Simulation summary

Formula; System; Functional; Remark; Maximum energy increase from any state to any later state along the reaction path, counting desorption [eV]
bare (0001) surface of α-quartz SiO2, capped by siloxane (Si–O–Si) bridges; "etch step (*O)3SiF + HF(g) + H2O(g) → (*O)2SiF2 + *OH + H2O(g) (HF breaking the Si-O back bond, with H2O as the proton's relay; once the site has reacted with 1 HF), cell area 1.44 nm²"; r²SCAN+rVV10; "this method missed its lab check on barriers; a better way to the gas may need less"; 1.04